First-principles data

* Ca₂InRuO₆ (No. 14): r2SCAN shifted to the HSE06 gap refractive index at 589 nm (at 55° from a) 2.40, refractive index at 589 nm (at 23° from c) 2.43, refractive index at 589 nm (at 15° from b) 2.48
* Mg14FeAlO16 (Pmmm): r2SCAN+U hole mass (along a) 2.1 m_e
* Ba2CeZnSe5 (Cmc21): r2SCAN+rVV10 field gradient Vzz (Zn) 5.00 ×10²¹ V/m², field gradient's asymmetry (Zn) 0.67, quadrupole coupling size (Zn) 14.7 MHz, highest NQR line (Zn) 4.12 MHz
* CsNaMnBr4 (P21/m): r2SCAN+U+rVV10 energy above hull 74 meV/atom, density 3.74 g/cm³
* In₉Ga₂Sn (No. 123): r2SCAN field gradient Vzz (Ga) 1.12 ×10²¹ V/m², field gradient's asymmetry (Ga) 0.10, quadrupole coupling size (Ga) 4.62 MHz, highest NQR line (Ga) 2.31 MHz, field gradient Vzz (Sn) 5.82 ×10²¹ V/m², field gradient's asymmetry (Sn) 0.02
* Cs₂LiInBi₂ (No. 72): r2SCAN shifted to the HSE06 gap+SOC calculated onset above band gap 0.27 eV, onset of direct absorption at 10 per μm 1.45 eV, direct absorption at 589 nm 22 per μm, efficiency of an ideal solar cell 0.5 μm thick by direct absorption 2.7 %
* CoC₄O₄·4H₂O (No. 15): r2SCAN+U+rVV10 electron mass (along c) 1.5 m_e, electron mass (along b) 16 m_e, electron mass (normal to the bc plane) 36 m_e
* La₂Si₂O₇ (No. 1): r2SCAN electron density of states mass 6.9 m_e, effective density of conduction states at 300 K 4.5e+20 per cm³, distance to the next conduction band 0.11 eV, hole mass 7.4 m_e, hole density of states mass 8.7 m_e, effective density of valence states at 300 K 6.4e+20 per cm³
* C₁₈H₁₀F₂N₂O₄ (No. 2): r2SCAN+rVV10 elastic constant (C11) 12.3 GPa, elastic constant (C12) 11.5 GPa, elastic constant (C13) 13.5 GPa, elastic constant (C22) 16.7 GPa, elastic constant (C23) 11.0 GPa, elastic constant (C33) 40.8 GPa
* SrCaPd₁₀ (No. 47): r2SCAN mean Bader basin volume (Sr) 17.7 Å³, mean Bader basin volume (Ca) 13.8 Å³, mean Bader basin volume (Pd) 18.7 Å³
* Ra₅SrO₆ (No. 12): HSE06 calculated least direct gap 3.25 eV, calculated band gap with spin-orbit coupling 3.11 eV, calculated least direct gap with spin-orbit coupling 3.11 eV
* C₁₆H₁₂Cl₂O₃ (No. 9): r2SCAN+rVV10 shifted to the HSE06 gap refractive index at 589 nm (along b) 1.61, refractive index at 589 nm (at 24° from c) 1.80, refractive index at 589 nm (at 17° from a) 2.07